Formula	Theory	Calculated lower sheet's gap [eV]	Calculated upper sheet's gap [eV]
bilayer with BiTeI on top of PbI₂	HSE06 with r²SCAN's spin-orbit shift	2.54	1.17
bilayer with MgAl₂Se₄ on top of BiITe	HSE06 with r²SCAN's spin-orbit shift	1.17	2.10
ZrS2 on Mo0.5W0.5Se2	HSE06 with r²SCAN's spin-orbit shift	1.76	1.98
bilayer with BiITe on top of SnS₂	HSE06 with r²SCAN's spin-orbit shift	2.46	1.17
bilayer with MgPSe₃ on top of In2Se3-down	HSE06 with r²SCAN's spin-orbit shift	1.50	3.04
bilayer with Sb₂Te₃ on top of MoS₂	HSE06 with r²SCAN's spin-orbit shift	2.07	0.718
bilayer with CaI₂ on top of ZrNBr	HSE06 with r²SCAN's spin-orbit shift	2.58	4.65
bilayer with SnO on top of MoTeSe	HSE06 with r²SCAN's spin-orbit shift	1.59	3.96
bilayer with BiTeBr on top of MoSe₂	HSE06 with r²SCAN's spin-orbit shift	1.79	1.41
PtSeTe on MoTe2	HSE06 with r²SCAN's spin-orbit shift	1.37	1.13
bilayer with WTeS on top of MoSi₂N₄	HSE06 with r²SCAN's spin-orbit shift	2.40	1.65
bilayer with BiTeCl on top of BiClTe	HSE06 with r²SCAN's spin-orbit shift	1.54	1.54
WSSe on MoTeSe	HSE06 with r²SCAN's spin-orbit shift	1.59	1.90
bilayer with InOBr on top of BiITe	HSE06 with r²SCAN's spin-orbit shift	1.17	3.65
bilayer with MoS₂ on top of GeS	HSE06 with r²SCAN's spin-orbit shift	2.38	2.07
bilayer with BiOCl on top of BiClTe	HSE06 with r²SCAN's spin-orbit shift	1.54	3.51